| crystal | symmetry | system | method | remark | result |
|---|---|---|---|---|---|
| wurtzite Al$_{0.67}$Sc$_{0.33}$N with 8.33% Y on the cation sublattice | - | (0001) film, -2% epitaxial strain, one Al$_{28}$Sc$_{16}$Y$_4$N$_{48}$ SQS supercell | r2SCAN+rVV10 | not checked against measurements | cell length a 3.260 Å; cell parameter c 5.149 Å |
| orthorhombic HfSi$_2$ | Cmcm | - | RPBE + defect scattering theory | not checked against measurements | off-stoichiometry residual resistivity coefficient per at.% Si excess, for Si-rich material with V_Hf vacancies at low defect concentration 51.1 uOhm cm |
| Al3Sc | Pm-3m | B migration by the interstitial mechanism | PBEsol + harmonic transition-state theory on rescaled r2SCAN geometries and vibrations | not checked against measurements | log10 diffusivity (m²/s, T = 100 °C) -27.8; log10 diffusivity (m²/s, T = 400 °C) -18.0; log10 diffusivity (m²/s, T = 800 °C) -13.5; activation energy for diffusion from the Arrhenius slope at 400 °C 1.62 eV; log10 D$_0$ (D$_0$ in m²/s, T = 400 °C) -5.9 |
| gas-phase reaction GeH3(NEt2) → GeH3(NHEt) + C2H4 | - | - | PBE0-D3(BJ) | not checked against measurements | ΔH^‡(298 K), single step 259.8 kJ/mol; entropy of activation at 298 K and 1 bar (one step) -1 J/(mol K) |
| (Ca, Si)-codoped w-Al$_{0.75}$Sc$_{0.25}$N with Ca on 4.17% and Si on 4.17% of cation sites | - | fully relaxed Al$_{32}$Sc$_{12}$Si$_2$Ca$_2$N$_{48}$ supercell, one special quasi-random structure | DFT (LDA) | not checked against measurements | cell length a 3.221 Å; cell parameter c 4.961 Å |
| 4H-SiC | P6$_3$mc | (O$_\text{i}$–P$_\text{Si}$) defect complex, 4H polytype, charge 0, spin 1/2, on the hexagonal site of Si, about Cs symmetry, nucleus: C with 1 P at 1.81 Å and 3 Si at 1.90 Å, 1.81 Å from the atom with the most spin, mean of 2 alike | PBEsol on HSE06 geometries | this charge is never the stable one | isotropic ¹³C hyperfine coupling constant 50.7 MHz; dipolar part of the ¹³C hyperfine interaction, (A∥ − A$_{iso}$)/2 2.97 MHz; Voronoi spin population of the atom 0.051 electrons |
| m-phase Hf$_{0.5}$Zr$_{0.5}$O$_2$ (P21/c) with a cerium content of 6.25% of all cations | - | fully relaxed Hf$_{15}$Zr$_{15}$Ce$_2$O$_{64}$ supercell, one special quasi-random structure | HSE06 on r2SCAN+rVV10 geometries | not checked against measurements | energy relative to the polar orthorhombic Pca2_1 phase -52.7 meV per formula unit |
| oxygen interstitial (O_i) in amorphous In-Ga oxide with In:Ga = 1:1 | - | at a site where it rests at charge 0 as a peroxide ion, with O bonded to Ga at 1.93 Å, and O bonded to Ga at 1.87 Å, Ga at 1.91 Å | DD-PBE0 | a learned potential made the glass; not checked against measurements, and a related check on crystals missed; a single hole may be bound too weakly; one site in one model | (0/-) CTL below the CBM 1.19 eV; (-/2-) CTL below the CBM 1.56 eV; (0/-) CTL above the VBM 2.38 eV; (-/2-) CTL above the VBM 2.02 eV |
| reaction tmm* → CH2C(CH)CH2* + H* on Si-terminated tetragonal MoSi2(112) | - | tmm: trimethylenemethane | optB88-vdW//rev-vdW-DF2 | the same calculation in rev-vdW-DF2 missed its lab check | activation energy (E$_a$) relative to the adsorbed reactant state 1.33 eV |
| protonation of adsorbed acac by N$_2$H$_4$* to form Hacac* and NH$_2$NH* on Ru(10$\bar{1}$5) | - | Hacac: acetylacetone (enol), acac: acetylacetonate | r2SCAN+rVV10//rev-vdW-DF2 | the same calculation in rev-vdW-DF2 missed its lab check | activation energy relative to the separately adsorbed reactants 0.65 eV |
| In$_2$O$_3$ (amorphous) | - | O atom (bonded to 4 In; 3.22 Å from the defect) at an O vacancy (charge 0; the missing O was bonded to 3 In; nearest metals In at 1.5 Å, In at 1.8 Å, In at 3.0 Å, In at 3.6 Å and In at 3.7 Å) | DFT (r2SCAN) | such values missed their lab check; a learned potential made the glass | oxygen-17 quadrupolar coupling C_Q -1.86 MHz; asymmetry η$_Q$ of the quadrupole coupling tensor 0.76 |
| a-In–Ga–Zn–O with cation ratio In:Ga:Zn = 2:1:2 | - | Zn atom (bonded to 4 O and 1 H; to 4 O without the defect; 1.80 Å from the defect) at interstitial H (charge -1; as H on metal; nearest metals In at 1.8 Å, Zn at 1.8 Å, In at 3.0 Å, Zn at 3.1 Å and Zn at 3.2 Å) | LAK on r2SCAN geometries | such values missed their lab check; a learned potential made the glass; usually not the lowest form at this charge | ⁶⁷Zn NQCC (C_Q) -15.1 MHz |
| HCO on Rh(111) | - | - | rev-vdW-DF2 | some starts fell apart, so it may be short-lived | net Bader charge of the adsorbate -0.37 e; ΔΦ$_{ads}$ at an area of 1.01 nm² per adsorbate -0.06 eV; highest-frequency harmonic mode of the adsorbate 2877 1/cm |
| the aqueous conversion of [CoI(H2O)5]⁺ (octahedral, quartet) to [CoI(H2O)4]⁺ (trigonal bipyramidal, quartet) | - | balanced by liquid water | r2SCAN-D4/SMD//B3LYP-D4 with no outer waters | not checked against measurements | standard ΔG at 25 °C 12.5 kJ/mol |
| gaseous TeEt2 | - | - | PBE0-D3(BJ) | - | interatomic distance between the central tellurium atom and the carbon atom of the ligand 2.149 Å; IAO atomic charge at the Te centre 0.24 e; Bader partial charge on the Te centre 0.38 e |
| a-In–Ga–Zn–O with cation ratio In:Ga:Zn = 2:1:1 | - | O atom (bonded to 1 Ga and 3 Zn; 3.92 Å from the defect) at interstitial H (charge +1; as a hydroxyl; nearest metals Zn at 2.3 Å, Zn at 2.3 Å, In at 2.6 Å, Ga at 2.8 Å and In at 3.0 Å) | DFT (r2SCAN) | not checked against measurements; a learned potential made the glass; without the cell's charged background, about 0.2 eV higher per unit of positive charge; with the core hole its sign may differ | O 1s binding energy shift without final-state effects, relative to the O average in the defect-free film 0.68 eV; O 1s BE shift (initial state only, same atom, defective minus pristine) 0.14 eV |
| amorphous InGaO_x (In/Ga = 3/1) | - | In atom (bonded to 5 O; to 6 O without the defect; 2.50 Å from the defect) at an O vacancy holding one H (charge +1; as H on metal; the missing O was bonded to 3 In and 1 Ga; nearest metals In at 2.1 Å, In at 2.4 Å, In at 2.5 Å, Ga at 3.2 Å and Ga at 3.4 Å) | LAK on r2SCAN geometries | such values missed their lab check, which had only other elements; a learned potential made the glass; includes a lasting rearrangement of the glass; the sign means little, as η is near 1 | ¹¹⁵In C_Q 286 MHz |
| amorphous In-Ga-Zn oxide (In:Ga:Zn = 3:1:1) | - | O atom (neighbours Ga at 1.90 Å (which has 4 O), Zn at 1.96 Å (3 O), Zn at 2.11 Å (5 O), In at 2.14 Å (5 O); 2.59 Å from the defect) at an O vacancy holding one H (charge +1; as H on metal; the missing O was bonded to 2 In and 2 Zn; nearest metals Zn at 2.0 Å, In at 2.1 Å, In at 2.4 Å, Zn at 2.6 Å and Zn at 3.1 Å) | DFT (r2SCAN) | such values missed their lab check; a learned potential made the glass | oxygen-17 quadrupolar coupling C_Q 2.71 MHz; asymmetry η$_Q$ of the quadrupole coupling tensor 0.23 |
| Ta | P42/mnm | dissolved Cu | PBEsol on r2SCAN geometries | the same calculation in r2SCAN missed its lab check | equilibrium activation enthalpy of interstitial diffusion, with its most stable site as the zero of energy 3.16 eV |
| bare Ru(0001) versus methylated amorphous SiO2 (a model of SiOCH), with 2.8 Si-CH3 and 1.4 OH per nm² | - | initial uptake of bis(ethylcyclopentadienyl)ruthenium after the inhibitor chlorotrimethylsilane (100 Pa; a layer with a one-molecule gap in each cell wherever it stays), precursor at 10 Pa | transition-state theory on r2SCAN+rVV10 (no better than guessing on published processes) | this method missed its lab check on sticking probabilities; first steps on ideal surfaces, not a film's selectivity; one patch of a glass that a learned potential made; the limits are for a further step that takes 1 s or no time; the slab may have a lower form; this approach missed its lab check on selectivity; uptake on Ru(0001) may be too high; uptake on SiOCH may be too high | lower limit of log10 r$_{uptake}$(Ru(0001)) − log10 r$_{uptake}$(SiOCH) at 150 °C 18.8; upper limit of log10 of the uptake rate on Ru(0001) over that on SiOCH at 150 °C 22.8 |
| reduced-density amorphous InGaZnO$_4$ (ρ = 5.24 g cm⁻³) | - | Ga atom (bonded to 4 O at 1.82 to 1.87 Å) (the higher in coupling of 2 such), sample 6, generated by quenching, no defect introduced | LAK on r2SCAN geometries | such values missed their lab check; a learned potential made the glass | ⁷¹Ga C_Q 15.8 MHz |
| charge-compensated Y/Sc co-doped polar orthorhombic HfO$_2$ (Pca2_1) with Y on 3.12% and Sc on 3.12% of cation sites and vacancies on 1.56% of O sites | - | zero stress, one Hf$_{30}$YScO$_{63}$ SQS supercell, best unconstrained minimum-energy path found for switching 32 f.u. | DFT (LDA) | not checked against measurements | ferroelectric switching barrier 49.5 meV per formula unit |
| the gas-phase reaction Ta(NtBu)I3 → Ta(NtBu)I2 + I | - | - | CCSD(T)//PBE0-D3(BJ) | - | reaction enthalpy for bond cleavage at 298 K 337.4 kJ/mol |
| additional Na atom dissolved in a-SiC:H (42% H) | - | total charge +1, sample mean over the set of cells | PBEsol on r2SCAN geometries | not checked against measurements; the glass is a bond-switching model | barrier to diffuse 10 Å from its lowest-energy site 0.70 eV |